Calculated properties

skutterudite Co₄KSb₁₂ | GGA-PBEsol | compression modulus: 93 GPa
TiCu₂Ag₂S₄ (I-42m) | r²SCAN+rVV10 | compression modulus: 69 GPa
Hg₃MgSe₄ (I-42m) | r²SCAN+rVV10 | compression modulus: 52 GPa
TaCu₂RbTe₄ (Ama2) | r²SCAN | compression modulus: 19 GPa
Gd2Mo3O12 (P-421m) | r²SCAN | compression modulus: 62 GPa
MnSb₄O₁₂ (P1) | r²SCAN+U | compression modulus: 126 GPa
SrAlTaO5 (C2/c) | r²SCAN+rVV10 | compression modulus: 130 GPa
Ti₂MnS₆ (P-3m1) | r²SCAN | compression modulus: 30 GPa
Sr₂MgB₂O₆ (C2/m) | r²SCAN+rVV10 | compression modulus: 114 GPa
Sr3Pd2As3 (Cmcm) | r²SCAN | compression modulus: 58 GPa
Ga₄BaO₇ (C2/c) | r²SCAN | compression modulus: 96 GPa
Bi₂Sn₂Mg (Cmc2₁) | r²SCAN | compression modulus: 31 GPa